First-principles data

optB86b-vdW predicts that rhombohedral YZrN2 (R-3m, No. 166) has a density of states N(E) averaged over approximately EF ± 0.2 eV of 0.240 states/eV per atom and a Fermi velocity averaged over the Fermi surface of 8.173 10⁵ m/s.
GGA-PBEsol predicts that rhombohedral Cd2Ni3Si (R-3m, No. 166) has a density of states N(E) averaged over approximately EF ± 0.2 eV of 0.403 states/eV per atom, an isotropic shear modulus μ (Hill approximation) of 70.27 GPa, a Hill Young's modulus EH of 183.5 GPa, a C11 of 237.4 GPa, a C12 of 103.9 GPa and a C13 of 109.0 GPa.
optB88-vdW predicts that tetragonal TiSi (P4/mmm, No. 123) has a density of states N(E) averaged over approximately EF ± 0.2 eV of 0.528 states/eV per atom and a Fermi velocity averaged over the Fermi surface of 4.793 10⁵ m/s.
r²SCAN gives orthorhombic HfTiNiSi3 (Amm2, No. 38) a density of states N(E) averaged over approximately EF ± 0.2 eV of 0.667 states/eV per atom.
rVV10 predicts that rhombohedral CdGe2As2 (R-3m, No. 166) has a density of states N(E) averaged over approximately EF ± 0.2 eV of 0.301 states/eV per atom, a C11 of 97.53 GPa, a C12 of 35.23 GPa, a C13 of 27.75 GPa, a C33 of 66.61 GPa and a C44 of -0.79 GPa.
BEEF-vdW predicts that cubic TaRu2Ti (Fm-3m, No. 225) has a density of states N(E) averaged over approximately EF ± 0.2 eV of 1.006 states/eV per atom and a Fermi velocity averaged over the Fermi surface of 3.132 10⁵ m/s.
AM05 gives NaRhF6 (R-3) (-2.4% biaxial strain in the (0001) plane) a density of states N(E) averaged over approximately EF ± 0.2 eV of 0.880 states/eV per atom, a spin polarisation in the vicinity of the Fermi level of -99.95 % and a largest single-site spin moment (m_max) of 1.115 Bohr magnetons.
LDA+SOC gives rhombohedral TaSe2 (R-3m, No. 166) (+3% biaxial strain in the (0001) plane) a density of states N(E) averaged over approximately EF ± 0.2 eV of 0.671 states/eV per atom and a Fermi velocity averaged over the Fermi surface of 4.098 10⁵ m/s.
HISS gives cubic ScAuCo4 (F-43m, No. 216) a density of states N(E) averaged over approximately EF ± 0.2 eV of 0.210 states/eV per atom, a spin polarisation in the vicinity of the Fermi level of -1.67 % and a largest single-site spin moment (m_max) of 2.010 Bohr magnetons.
optB88-vdW gives rhombohedral Hf3ZrN3 (R3m, No. 160) a density of states N(E) averaged over approximately EF ± 0.2 eV of 0.628 states/eV per atom.
r²SCAN predicts that Sc2RuNi (Fm-3m) has a density of states N(E) averaged over approximately EF ± 0.2 eV of 0.405 states/eV per atom, a Fermi velocity averaged over the Fermi surface of 4.548 10⁵ m/s, an orientationally averaged unscreened plasma frequency of 4.125 eV and a mean ρ0 × λ over crystal directions of 15.66 10⁻¹⁶ Ω m².
BEEF-vdW predicts that cubic TiRuCoGa (F-43m, No. 216) (at 2 GPa) has a density of states N(E) averaged over approximately EF ± 0.2 eV of 0.147 states/eV per atom.
revTPSS predicts that monoclinic VNb2N3 (Cm, No. 8) has a density of states N(E) averaged over approximately EF ± 0.2 eV of 0.147 states/eV per atom.
vdW-DF-cx predicts that tetragonal Zr6WPt (I4/mmm, No. 139) has a density of states N(E) averaged over approximately EF ± 0.2 eV of 1.100 states/eV per atom.
v2-sregTM predicts that trigonal Hf3S4Te2 (P3m1, No. 156) has a density of states N(E) averaged over approximately EF ± 0.2 eV of 0.224 states/eV per atom.
r2SCAN+rVV10 gives C15 ZrNi2 a density of states N(E) averaged over approximately EF ± 0.2 eV of 0.926 states/eV per atom.
optPBE-vdW gives orthorhombic TaAlB (Cmcm, No. 63) a density of states N(E) averaged over approximately EF ± 0.2 eV of 0.335 states/eV per atom.
BLYP predicts that monoclinic Ti2V3C4 (C2/m, No. 12) has a density of states N(E) averaged over approximately EF ± 0.2 eV of 0.450 states/eV per atom.
r²SCAN predicts that FeB (P-6m2) has a density of states N(E) averaged over approximately EF ± 0.2 eV of 0.404 states/eV per atom and a Fermi velocity averaged over the Fermi surface of 3.928 10⁵ m/s.
WC gives L10 AuCu (-1.6% uniaxial strain along [001]) a density of states N(E) averaged over approximately EF ± 0.2 eV of 0.304 states/eV per atom.
optPBE-vdW gives cubic Ti6PdAg (Pm-3, No. 200) a density of states N(E) averaged over approximately EF ± 0.2 eV of 1.350 states/eV per atom.
r²SCAN gives SiGe4C (P3m1) (at 3 GPa) a density of states N(E) averaged over approximately EF ± 0.2 eV of 0.070 states/eV per atom.
GGA-PBEsol gives tetragonal ZrAu5Sb (P4/mmm, No. 123) (on the lattice of ZrPt5Sb) a density of states N(E) averaged over approximately EF ± 0.2 eV of 0.461 states/eV per atom.
LDA gives Ir2Ru (Immm) a density of states N(E) averaged over approximately EF ± 0.2 eV of 0.840 states/eV per atom and a Fermi velocity averaged over the Fermi surface of 6.230 10⁵ m/s.